Computed values

## Ca2SiO4 [P21/m]
MACE-MPA-0+D3(BJ) (machine-learned potential) results
lowest optical phonon at the zone centre (negative if imaginary): -30.22 cm⁻¹